Calculated properties

Compound; Space group; Case; Theory; Remark; Result
corundum (aluminum(III) oxide); -; Cr atom occupying an Al lattice site (Cr_Al), charge +1, spin 1, about C1 symmetry, nucleus: Al with 6 O at 1.83 to 2.01 Å, 2.83 Å from the atom with the most spin, mean of 2 alike; r2SCAN on HSE06 geometries; the sign means little, as η is near 1; ²⁷Al quadrupolar coupling constant -2.11 MHz
wurtzite ZnO; P63mc; Pb on Zn's site, charge +1, spin 1/2, about C3v symmetry, nucleus: Zn with 4 O at 1.96 to 2.02 Å, 5.19 Å from the atom with the most spin; r2SCAN on HSE06 geometries; -; "⁶⁷Zn electric quadrupole coupling e²qQ/h 7.72 MHz; spin-up minus spin-down electron count in the atom's Voronoi cell 0.002 electrons"
Ta4N5; I4/m; Ge atom occupying a N lattice site (Ge_N), lowest-energy inequivalent site; PBEsol on r2SCAN geometries; not checked against measurements; Ge impurity formation energy, referenced to bulk Ge and N2 5.42 eV
the reaction Hf(N(CH3)2)2(Cp)* → Hf(N(CH3)2)2* + (Cp)* on Si-terminated HfSi(210) (axes b < c < a); -; -; harmonic transition-state theory on RPBE//rev-vdW-DF2; DFT didn't follow the whole path; "log10 of the rate constant of the forward reaction in s⁻¹ at 200 °C 1.7; log10 of the rate constant of the forward reaction in s⁻¹ at 300 °C 4.0; log10 of the rate constant of the forward reaction in s⁻¹ at 400 °C 5.5; log10 of the site-normalized backward rate constant in s⁻¹ at unit coverages, 300 °C 7.3"
short-circuited Pt(111)/wurtzite Al0.67Sc0.33N(0001)/Pt(111) capacitor; -; 8 cation planes thick, ordered alloy with zigzag chains of the rarer cation, fcc Pt strained to fit the film, abrupt single-domain model, polarized from bottom to top, with one added H atom in the layer of cation plane 6 from the bottom, one per 55 Å², neutral cell, planes counted from the interface that the polarization points away from; r2SCAN+rVV10; not checked against measurements; "average cation Bader charge in cation layer 7 2.22 e; average cation Bader charge in cation layer 8 2.18 e"
(110) facet of MgF2; -; reaction Mg(tfac)* + F* → Mg vacancy + MgF(tfac)(g) (tfac = trifluoroacetylacetonate) at a top Mg atom (originally bonded to 5 F), periodic surface cell, 1.58 nm² in area; ωB97M-V//r2SCAN+rVV10; not checked against measurements; energy required for desorption of the etch product 5.71 eV
anatase TiO2 with 4 Sb for Ti and 1 Ti vacancy in 12 formula units; -; lowest arrangement found, stress-free, space group P1; r2SCAN+rVV10; not checked against measurements; "mean bond distance around Ti 1.937 Å; shortest Ti bond length 1.736 Å; Ti effective coordination number 5.5; largest Ti displacement magnitude u_max from ideal positions 0.21 Å; mean bond distance around Sb 1.975 Å; shortest Sb bond length 1.911 Å"
non-crystalline In-Ga oxide of metal composition In:Ga = 1:2; -; "O atom (bonded to 1 In and 2 Ga; 3.15 Å from the defect) at interstitial H (charge +1; as a hydroxyl; nearest metals Ga at 2.4 Å, Ga at 2.5 Å, In at 2.5 Å, Ga at 2.6 Å and In at 2.8 Å)"; LAK on r2SCAN geometries; "such values missed their lab check; a learned potential made the glass"; C_Q(¹⁷O) 5.30 MHz
Ru(hfac)2(CO)2 adsorbed on Ru(0001) precovered with 23.9 B per nm²; -; 1.59 nm² cell, hfac: hexafluoroacetylacetonate; rev-vdW-DF2; "this method missed its lab check on clean surfaces; the search may have missed a lower arrangement of the layer"; E_ads (negative if bound) -1.19 eV
bare C54-phase TiSi2(001); -; C atom (bonded to H, C and 2 Co, and to Ti of the surface) of intact adsorbed dicobalt hexacarbonyl tert-butylacetylene, at a coverage of 0.64/nm²; PBEsol ΔSCF on r2SCAN+rVV10 geometries; "its lab check passed, but had no case like this; the thin slab distorts; the surface is metastable, as it has a lower form; partly dissociated, with a bond stretched by over 18%"; EB(C 1s) (EF = 0, calibrated to one experimental line) 283.74 eV
non-crystalline Ga-Zn oxide of metal composition Ga:Zn = 2:1; -; "O atom (bonded to 3 Ga; 2.83 Å from the defect) at interstitial H (charge +1; as a hydroxyl; nearest metals Ga at 2.4 Å, Zn at 2.4 Å, Ga at 2.6 Å, Ga at 3.1 Å and Ga at 3.3 Å)"; r²SCAN; "not checked against measurements; a learned potential made the glass; without the cell's charged background, about 0.2 eV higher per unit of positive charge; with the core hole its sign may differ"; "ΔEB(O 1s, initial state) with respect to the pristine-film O average 0.63 eV; initial-state chemical shift of the O 1s XPS binding energy from the same atom's defect-free value 0.00 eV"
monoclinic HfO2; P21/c; Sr on Hf's site next to interstitial Cu, charge 0, spin 1/2, about C1 symmetry, nucleus: O with 1 Cu at 1.93 Å and 3 Hf at 2.12 to 2.21 Å, 1.93 Å from the atom with the most spin; HSE; the sign means little, as η is near 1; "¹⁷O quadrupolar coupling constant CQ -3.13 MHz; asymmetry of the EFG tensor 0.90"
gaseous GaMe2(OH); -; name: hydroxodimethylgallium; binary-encounter-Bethe (BEB) theory on G0W0 levels//ωB97X-D3(BJ); not checked against measurements; "kiz (Maxwellian, Te = 2 eV) 2.1e-16 m³/s; kiz (Maxwellian, Te = 3 eV) 1.9e-15 m³/s; kiz (Maxwellian, Te = 5 eV) 1.4e-14 m³/s; kiz (Maxwellian, Te = 10 eV) 7.5e-14 m³/s"
gas-phase protolysis ScCp2Cl + CH3OH → Sc(CH3O)CpCl + CpH; -; -; transition-state theory with Eckart tunneling on r2SCAN-D4//ωB97X-D3(BJ); the same calculation in ωB97M-V missed its lab check on rates; "log10 k_HPL at 100 °C (k in cm³/molecule/s) -16.2; log10 k_HPL at 200 °C (k in cm³/molecule/s) -15.9; log10 k_HPL at 300 °C (k in cm³/molecule/s) -15.7; log10 k_HPL at 400 °C (k in cm³/molecule/s) -15.6"
InGaZnO4 in the amorphous state; -; "O atom (neighbours Ga at 1.86 Å (which has 5 O), Ga at 2.01 Å (5 O), In at 2.11 Å (5 O); H at 2.21 Å; 2.21 Å from the defect) at an O vacancy with one H 2.6 Å away (charge -1; as H on metal; the missing O was bonded to 1 In, 1 Ga and 1 Zn; the metals nearest to the vacant site are In at 1.5 Å, Ga at 1.6 Å, Ga at 2.6 Å, Ga at 3.5 Å and Ga at 3.6 Å)"; r2SCAN ΔSCF; "not checked against measurements; a learned potential made the glass; the structure isn't a minimum in HSE06; metals trap two of the electrons, and in HSE06 such forms are almost never as stable as charge +1; without the cell's charged background, about 0.2 eV higher per unit of positive charge"; core-electron binding energy shift ΔCEBE of O 1s from the O mean in the defect-free film -0.91 eV
gas-phase reaction Hf(MeCp)2(CH3)2 + HOSiH2OSiH2OH → Hf(OSiH2OSiH2OH)(MeCp)2(CH3) + CH4; -; "path: direct proton transfer from the second OH; second reactant: a molecular model of a pair of neighbouring silanols; surface modeled: silica"; ωB97X-D3(BJ); -; "relative entropy ΔS of the singlet TS in step 2 of 2 at 298 K and 1 bar (separated reactants as zero) -210.7 J/(mol K); change in zero-point energy from the free reactants to the transition state of step 2 of 2 on the singlet surface 3.9 kJ mol⁻¹"